HfO2 (Pca21), C on O's site next to Ti on Hf's site, charge -1, spin 1/2, on the O site with 3 Hf at a mean 2.10 Å, about C1 symmetry, nucleus: O with 3 Hf at 2.04 to 2.13 Å, 2.92 Å from the atom with the most spin by r2SCAN on HSE06 geometries (remark: this charge is never the stable one; the electron may be partly the host's own; in a test radical the isotropic part was over 25% off the all-electron value) → isotropic ¹⁷O hyperfine coupling a -8.93 MHz, axial ¹⁷O hyperfine coupling b (A∥ = a + 2b) -2.63 MHz
beta-Ga2O3 (C2/m), Rh on Ga's site, charge +1, spin 1/2, on the Ga site with 6 O at a mean 2.00 Å, about Cs symmetry, nucleus: O with 2 Ga at 1.86 to 1.98 Å and 1 Rh at 1.97 Å, 1.97 Å from the atom with the most spin, mean of 2 alike by PBEsol on HSE06 geometries → isotropic ¹⁷O hyperfine coupling a -5.06 MHz, axial ¹⁷O hyperfine coupling b (A∥ = a + 2b) -10.3 MHz, quadrupole coupling eQVzz/h of ¹⁷O 5.48 MHz, net spin on the atom (in its Voronoi cell) 0.062 electrons
monoclinic ZrO2 (P21/c, No. 14), complex formed by a La substitutional on Zr and a Nb substitutional on Zr, charge -1, spin 1/2, about C1 symmetry, nucleus: O with 1 Zr at 2.02 Å, 1 Nb at 2.03 Å and 1 La at 2.41 Å, 2.03 Å from the atom with the most spin by r2SCAN on HSE06 geometries (remark: in a test radical the isotropic part was over 25% off the all-electron value) → isotropic ¹⁷O hyperfine coupling a 0.30 MHz, axial ¹⁷O hyperfine coupling b (A∥ = a + 2b) -3.51 MHz
HfZrO4 (Pc, No. 7), complex formed by an Y substitutional on Zr and H in an interstitial position, polar orthorhombic phase, Hf and Zr in alternate (001) planes, charge -1, spin 1/2, about C1 symmetry, nucleus: O with 2 Hf at 2.13 to 2.28 Å and 2 Zr at 2.14 to 2.21 Å, 2.21 Å from the atom with the most spin by DFT-HSE06 (remark: this charge is never the stable one) → isotropic ¹⁷O hyperfine coupling a -10.9 MHz, axial ¹⁷O hyperfine coupling b (A∥ = a + 2b) -6.16 MHz, net spin on the atom (in its Voronoi cell) 0.053 electrons, net s spin on the atom (in its PAW sphere) 0.001 electrons, net p spin on the atom (in its PAW sphere) 0.021 electrons
α-Al2O3, Pt substitutional on Al, charge -2, spin 1/2, about C1 symmetry, nucleus: O with 4 Al at 1.86 to 1.99 Å, 2.82 Å from the atom with the most spin by DFT-HSE06 (remark: this charge is never the stable one) → isotropic ¹⁷O hyperfine coupling a -4.86 MHz, axial ¹⁷O hyperfine coupling b (A∥ = a + 2b) -1.41 MHz, quadrupole coupling eQVzz/h of ¹⁷O 2.47 MHz, field-gradient asymmetry η 0.41, net spin on the atom (in its Voronoi cell) 0.006 electrons, net s spin on the atom (in its PAW sphere) 0.001 electrons